Simulation summary

## hexagonal GaN, Mn_Ga-N_i complex, charge -1, spin 2, about Cs symmetry, nucleus: Ga with 4 N at 1.89 to 1.96 Å, 3.21 Å from the atom with the most spin, mean of 2 alike
hybrid DFT (HSE06) results
⁶⁹Ga quadrupolar coupling constant C_Q: -14.3 MHz
EFG asymmetry parameter η: 0.18
Voronoi spin population of the atom: 0.007 electrons
s-orbital spin population in the atom's PAW sphere: 0.002 electrons
integrated p spin density inside the atomic PAW sphere: 0.002 electrons
N_d↑ − N_d↓ in the atom's PAW sphere: 0.002 electrons